crystal	symmetry	expt.	theory	remark	incompressibility [GPa]
Ga2Sc6N	#225	-	PET-OMat-S (machine-learned potential)	-	81
Cs2TeI4	#139	-	DFT (PBEsol)	-	8
In3Au2CuNi3Pd3	#2	-	SevenNet-0 (machine-learned potential)	doubtful: it relaxed to a cell whose proportions differ from the given one's by over 8%	137
rock-salt lanthanum phosphide	-	bulk modulus = 67 GPa	DFT (PBEsol)	-	78
SnPd2Ca2	#71	-	DFT (PBEsol)	-	71
In2Al2As3Bi	Amm2	-	PET-OMAD-S (machine-learned potential)	-	52
Al2Cu2Rh	#156	-	DFT (PBEsol)	-	139
Cs3FI2	P-3m1	-	SevenNet-0 (machine-learned potential)	doubtful: it relaxed to a cell whose proportions differ from the given one's by over 8%	14
Ba2TiPdO6	Fm-3m	-	BEEF-vdW	-	142
HgPdZr4	#123	-	HSE06 hybrid DFT	-	119
Sn2PdTi6	#189	-	DFT (PBEsol)	-	129
Sn2SiGe3	#44	-	SevenNet-l3i5 (machine-learned potential)	-	58
ZnCd3Hg2Se4Te2	Cm	-	Stillinger-Weber (force field)	-	50
W4C3	#139	-	MACE-MPA-0 (machine-learned potential)	-	360
Li4AuCl3	Pm-3m	-	DFT (PBEsol)	-	33
Al6GaP7	#119	-	DFT (PBEsol)	-	87